Simulation summary

* Pb3Sn2Se2Te3(100) (C2/m), film thickness 6.4 Å: GGA-PBEsol CBM depth below vacuum 4.24 eV
* Ca4InSb(101) (P4/mmm), film thickness 17.2 Å: HSE06 hybrid DFT (remark: doubtful: this k-mesh is coarse for a metal) CBM depth below vacuum 2.32 eV
* Ba2HgAsSb (P21/m), (010) surface, 14.1 Å film: HSE12s CBM depth below vacuum 2.87 eV
* Pb3CdS4(100) (Imm2), film thickness 10.1 Å: optB86b-vdW CBM depth below vacuum 4.29 eV
* TeSe2, 2D form: SG4 CBM depth below vacuum 5.03 eV
* IrBiTe(001) (P2_13), film thickness 16.3 Å: r2SCAN meta-GGA CBM depth below vacuum 4.51 eV
* HfZrSn2S8(100) (I-4m2), film thickness 12.5 Å: r2SCAN meta-GGA CBM depth below vacuum 5.43 eV
* Cd2ZnS2Te (P3m1), (11-20) surface, 8.3 Å film: vdW-DF2 CBM depth below vacuum 4.57 eV